HISS gives Fr2WOCl5 [I4mm] an electronic density of states near the Fermi level (within about 0.2 eV) of 0.504 states/eV per atom.
r²SCAN+SOC predicts that Ru5Ni2 [R-3m] has an electronic density of states near the Fermi level (within about 0.2 eV) of 1.273 states/eV per atom.
LDA predicts that Li2RuBr6 [P-31m] has an electronic density of states near the Fermi level (within about 0.2 eV) of 0.603 states/eV per atom, a degree of spin polarisation around EF of -83.90 % and a highest spin magnetic moment among all atomic sites of 1.281 μ_B.
optB88-vdW gives the (110) surface of Sc4TiN5 [I4/mmm] (8.8 Å film) an electronic density of states near the Fermi level (within about 0.2 eV) of 0.158 states/eV per atom.
PBEsol predicts that the (11-20) surface of La2AsSb [P63/mmc] (11.0 Å film) has an electronic density of states near the Fermi level (within about 0.2 eV) of 0.360 states/eV per atom.
HSE06 predicts that the (110) surface of CaLa4Zn5 [P4/mmm] (10.4 Å film) has an electronic density of states near the Fermi level (within about 0.2 eV) of 0.589 states/eV per atom.
TM predicts that a slab cut parallel to the (001) plane of Hf2CoNi6 (about 12 Å thick (on the ordered crystal's own axes), with Ru for the outermost Ni) has an electronic density of states near the Fermi level (within about 0.2 eV) of 1.056 states/eV per atom.
HISS+SOC predicts that the (001) surface of Sn3AsTe2 [C2/m] (13.1 Å film) has an electronic density of states near the Fermi level (within about 0.2 eV) of 0.311 states/eV per atom.
PBEsol predicts that Ni2SeTe2 [P-1] has an electronic density of states near the Fermi level (within about 0.2 eV) of 0.607 states/eV per atom.
HSE06 predicts that the (100) surface of CsK2Au2 [Cmc2_1] (10.3 Å film) has an electronic density of states near the Fermi level (within about 0.2 eV) of 0.444 states/eV per atom.
PBEsol gives the (001) surface of rock-salt ZrN [Fm-3m] (20.5 Å film) an electronic density of states near the Fermi level (within about 0.2 eV) of 0.346 states/eV per atom.
LDA gives a sheet of Ti2PSe2 [R-3m] (1 layer) an electronic density of states near the Fermi level (within about 0.2 eV) of 0.411 states/eV per atom.